Calculated properties

formula	symmetry	functional	energy difference ΔE with respect to the I4/mmm phase [meV/atom]
Nb2O5	Pmmn	r2SCAN meta-GGA	-156.9